Crystal & Space group & System & Functional & Remark & Result \\
\hline
near-interface Ge dangling bond with two Si and one Ge back-bonds at SiO₂ on strain-relaxed Si₀.₂₅Ge₀.₇₅(001) & - & 0.9 Å into the Si0.25Ge0.75 from interface 1, total charge 0, reaction: Ge• + H2O → Ge-OH + H & RPBE & one path at one site in one model; the released atom ends up bonded, not free; not checked against measurements & energy of the initial state relative to the neutral dangling bond alone and H2O in the gas 0.35 eV; energy of the transition state relative to the neutral dangling bond alone and H2O in the gas 1.28 eV \\
amorphous In-Ga oxide (In:Ga = 1:2) & - & O atom (bonded to 1 In and 2 Ga; 3.12 Å from the defect) at an O vacancy (charge +2; the missing O was bonded to 3 In and 1 Ga; nearest metals In at 2.3 Å, In at 2.3 Å, Ga at 2.5 Å, In at 2.9 Å and Ga at 3.6 Å) & r²SCAN & such values missed their lab check; a learned potential made the glass; includes a lasting rearrangement of the glass & quadrupole coupling C_Q of ¹⁷O 4.27 MHz; field-gradient asymmetry η 0.47 \\
Si2 Zr1 & Cmcm & Co dissolved, element-rich limits at μi = μi(pure element) or where a vacancy formation energy reaches zero, other compounds neglected & PBEsol on r2SCAN geometries & not checked against measurements & equilibrium activation energy of diffusion as an interstitial, from its most stable site (Zr-rich) 3.63 eV; equilibrium activation energy of diffusion as an interstitial, from its most stable site (Si-rich) 3.63 eV \\
wurtzite GaN & P63mc & As on N's site next to Mn on Ga's site, charge -1, spin 5/2, about C3v symmetry & DD-PBE0 on HSE06 geometries & - & net spin on all the As atoms 0.06 electrons; net spin on all the Ga atoms 0.17 electrons; net spin on all the Mn atoms 4.41 electrons; net spin on all the N atoms 0.36 electrons \\
amorphous SiO₂ with a free OH surface concentration of 1.4 × 10¹⁴ cm⁻² & - & one impact of a neutral 25 eV Kr atom, incident along the normal, aimed at a point 0.1 Å from the highest Si atom, on a line that passes 1.28 Å from O at the top and 1.96 Å from H 0.1 Å above the top, slab at 0 K, depths below the host's highest atom, negative above it & r2SCAN molecular dynamics & the total energy wasn't well conserved; one trajectory, not a mean; a learned potential made the glass & kinetic energy of the slab (at 121.3 fs) 10.61 eV; kinetic energy of the slab (at 161.8 fs) 8.99 eV; kinetic energy of the slab (at 203.2 fs) 8.18 eV; kinetic energy of the slab (at 284 fs) 8.15 eV; kinetic energy of the slab (at 324.5 fs) 7.97 eV; kinetic energy of the slab (at 365 fs) 6.85 eV \\
beta-Ga2O3 & C2/m & Be on Ga's site next to Si on Ga's site, charge 0, on the Ga site with 4 O at 1.84 to 1.87 Å & r²SCAN & such values missed their lab check & initial-state O 1s binding-energy shift from the perfect crystal (one atom 3.0 Å from the defect's centre, the higher in value of 2 sorts there) 0.54 eV \\
interstitial H near the interface of HfO2 on GaN(0001) & - & 1.2 Å into the GaN from interface 1, the Ga face, (0001), of GaN against HfO2, bonded to 1 N at charge +1, bonded to 1 Ga + 1 Hf at charge -1 & HSE & one site in one model; its depth differs with its charge & net spin moment (charge state -1) 0.00 μB; length of the H atom's shortest bond, to Hf (charge state -1) 1.948 Å; intrinsic atomic orbital (IAO) charge of the H atom (charge state -1) -0.24 e \\
Al1 Os1 & Pm3̄m & vacancy-assisted beryllium migration, replacing osmium, with an osmium-site vacancy as its partner & r²SCAN & this method missed its lab check; an upper bound & activation energy of diffusion at a fixed vacancy concentration 2.62 eV \\
uncoated θ-TaN(0001) whose outermost layer is Ta & - & ordered monolayer of the carboxylic acid C9H18O2 (R-COOH → RCOO* + ½ H2, R = octyl), 4.48 molecules per square nanometre, with 1 in the computational cell & optB88-vdW on rev-vdW-DF2 geometries & not checked against measurements; the uncoated surface has a lower, rebuilt form; a carboxylate has bent over, and binds through its carbon too & reaction energy per molecule (from the uncoated surface and the gas, negative if favourable) -4.02 eV \\
Cu & Fm3̄m & (111) cleavage through a layer of substitutional Al on Cu sites, Γ_Al = 9.04 nm⁻² (1 per 2 primitive 2D cells), cell charge q = 0, cleaved between atomic planes spaced by 2.06 Å & r²SCAN & - & rigid separation energy (at a rigid opening of 0.25 Å) 0.261 J/m²; rigid separation energy (at a rigid opening of 0.45 Å) 0.652 J/m²; rigid separation energy (at a rigid opening of 0.65 Å) 1.060 J/m²; rigid separation energy (at a rigid opening of 0.9 Å) 1.504 J/m²; rigid separation energy (at a rigid opening of 1.4 Å) 2.118 J/m²; rigid separation energy (at a rigid opening of 2.2 Å) 2.552 J/m² \\
amorphous In-Zn-O with In:Zn = 2:1 & - & In atom (bonded to 5 O; 3.87 Å from the defect) at two interstitial H from a split H2 (charge 0; as one H on metal and a hydroxyl; the metals nearest to either H are Zn at 1.6 Å, Zn at 1.7 Å, In at 2.6 Å, Zn at 2.6 Å and In at 2.6 Å) & HSE06 on r2SCAN geometries & such values missed their lab check, which had only other elements; a learned potential made the glass & quadrupole coupling C_Q of ¹¹⁵In -217 MHz \\
AbC AcB-stacked antiparallel heterobilayer of MgCl₂ on PtS₂ & - & registry given bottom first, anions in caps, strained to a shared lattice constant a & HSE06 on r2SCAN+rVV10 geometries & not checked against measurements & valence band maximum relative to the vacuum above (at 0.40 of the way from Γ to K) -6.866 eV; share of the valence band maximum on layer 1 from the bottom 98 %; share of the valence band maximum on layer 2 from the bottom 2 %; conduction band minimum relative to the vacuum above (at 0.46 of the way from Γ to M) -4.252 eV; share of the conduction band minimum on layer 1 from the bottom 99 %; share of the conduction band minimum on layer 2 from the bottom 1 % \\
Mo3 Si1 & Pm3̄n & vacancy-assisted bismuth migration, substitutional on the Mo site, paired with a Mo vacancy, chemical potentials limited by the elemental phases or spontaneous vacancy formation, competing compounds neglected & PBEsol on r2SCAN geometries & the same calculation in r2SCAN missed its lab check; an upper bound; diffusion in real samples may be far faster & activation energy of diffusion with equilibrium vacancies (Mo-rich) 3.80 eV; activation energy of diffusion with equilibrium vacancies (Si-rich) 3.30 eV \\
Ga vacancy-H complex in the near-interface region of Al₂SiO₅ on (0001) GaN & - & interface 1 (Al₂SiO₅ on Ga-polar GaN(0001)), 3.5 Å into the GaN & HSE & one site in one model; includes a wider rearrangement of the stack; a broken-symmetry spin state; not checked against measurements & binding energy (positive if bound) relative to a free H atom (charge +1 before and after) 3.25 eV \\
the reaction Mo(N(CH3)2)4* + H* → Mo(N(CH3)2)3* + HN(CH3)2* on Mo(321) & - & - & harmonic transition-state theory on RPBE//rev-vdW-DF2 & the barrier may be far too high, as the path may not begin at the reactant's lowest pose; only an estimate, as no saddle converged & log10 of the forward rate constant in s⁻¹ (200 °C, per site at unit coverages) 4.3; log10 of the forward rate constant in s⁻¹ (300 °C, per site at unit coverages) 5.8; log10 of the forward rate constant in s⁻¹ (400 °C, per site at unit coverages) 6.9; log10 of the backward rate constant in s⁻¹ (300 °C, per site at unit coverages) -5.1 \\
gas-phase dissociative electron attachment e⁻ + LaH(iPr)2 → La(iPr)2⁻ + H & - & - & ωB97M-V//ωB97X-D3(BJ) & not checked against measurements & thermochemical threshold energy at 0 K 2.59 eV \\
Co1 Si2 & Fm3̄m & added Sb atom, occupying a Si site after displacing its Si atom & PBEsol + defect scattering theory & not checked against measurements; less reliable, as a host atom has left its site; probably only metastable against splitting into two defects & residual resistivity in the dilute limit 15.6 μΩ cm per at.% \\
4H-SiC with SiO₂ films on its polar faces (model 4) & - & regular C-C bond with added NH (charge 0; 0.1 Å into the 4H-SiC from the interface at the Si face (0001) of 4H-SiC; nearest its centre are N at 0.9 Å, C at 0.9 Å and H at 1.2 Å) in a stack & PBEsol on HSE06 geometries & atoms' shifts narrowly missed their lab check; one small model of the interface; a bond of the stack has broken; the named bond stays whole, and another breaks & initial-state O 1s binding-energy shift caused by the defect (one atom 3.5 Å from the defect's centre) -0.15 eV; initial-state Si 2p binding-energy shift caused by the defect (one atom 3.6 Å from the defect's centre) 0.05 eV; initial-state Si 2p binding-energy shift caused by the defect (one atom 3.7 Å from the defect's centre) 0.01 eV; initial-state Si 2p binding-energy shift caused by the defect (one atom 3.8 Å from the defect's centre) -0.03 eV; initial-state O 1s binding-energy shift caused by the defect (one atom 3.8 Å from the defect's centre) 0.12 eV; initial-state C 1s binding-energy shift caused by the defect (one atom 3.8 Å from the defect's centre) -0.01 eV \\
alpha-Fe & - & rhodium substitutional & GGA-PBEsol & the same calculation in RPBE missed its lab check & isotropic principal value of the elastic dipole (positive if it expands the crystal) 7.6 eV \\
wurtzite AlN & - & ruthenium incorporated on the aluminum sublattice, charge 0, spin 1/2, about C1 symmetry, nucleus: Al with 4 N at 1.88 to 1.89 Å, 3.15 Å from the atom with the most spin & r2SCAN on HSE06 geometries & - & quadrupole coupling eQVzz/h of ²⁷Al -1.70 MHz; net spin on the atom (in its Voronoi cell) 0.008 electrons \\
the aqueous cleavage of the Si-Ge bond of Si(OH)2-Ge on an edge of a ten-atom cage cut from silicon and capped with H, as on a (100) face, with Si elsewhere (a cluster model of SiGe) by F⁻ & - & 3 further explicit waters, etchant at 1 mol/L, associative path & r2SCAN-D4/SMD//B3LYP-D4 & this method missed its lab check & Gibbs energy of the reactant complex relative to the separated reactants (25 °C) 2.3 kJ/mol; Gibbs energy of the first transition state relative to the separated reactants (Si-F forms, 25 °C) 29.1 kJ/mol; Gibbs energy of the first intermediate relative to the separated reactants (adduct, 25 °C) 6.5 kJ/mol; Gibbs energy of the second transition state relative to the separated reactants (Si-Ge breaks, 25 °C) 8.2 kJ/mol; Gibbs energy of the second intermediate relative to the separated reactants (with the bond broken and a new group on the center, 25 °C) -15.7 kJ/mol; Gibbs energy of the third transition state relative to the separated reactants (H transfer, 25 °C) -7.3 kJ/mol \\
Ta & Im-3m & Zn on Ta's site at the top of the slip by 1/2[1-11] on (110) & r²SCAN & not checked against measurements & segregation energy (on the site nearest the fault plane, negative if bound) -0.130 eV; change in the fault energy per 1% of sites (estimated for a dilute random solution) -3.2 mJ/m² \\
O-vacancy defect with NH added, near the a-HfO₂/a-In₂O₃ heterointerface & - & 1.0 angstroms inside the HfO₂ (amorphous) from interface 1 & HSE & one site in one model; the passivant doesn't stay bonded at the defect; the defect moves or rebonds away from this site; its depth differs with its charge & net spin moment (charge state +4) 0.00 μB \\
4H-SiC & - & complex of a missing carbon atom and a hydrogen interstitial defect, C_h site, net magnetic moment 1 μB at q = +2 and 0 μB at q = +1, not the lowest-energy form but a metastable one at q = +1 & r²SCAN & one charge is never the lowest (negative U); such values missed their lab check & relaxation energy (charge +2, from the geometry of charge +1) 0.64 eV; Huang Rhys factor (charge +2, from the geometry of charge +1) 15; effective phonon energy (charge +2, along the +2/+1 configuration coordinate) 38 meV; relaxation energy (charge +1, from the geometry of charge +2) 0.59 eV; Huang Rhys factor (charge +1, from the geometry of charge +2) 13; effective phonon energy (charge +1, along the +2/+1 configuration coordinate) 41 meV \\